r²SCAN gives ZnNa₂GeS₄ [Pc, No. 7] a theoretical band gap of 3.11 eV.